DFT results

1. Si2N2O [Cmc21], (010) surface, 11.0 Å film: DFT (PBEsol) E_vac − E_VBM 6.62 eV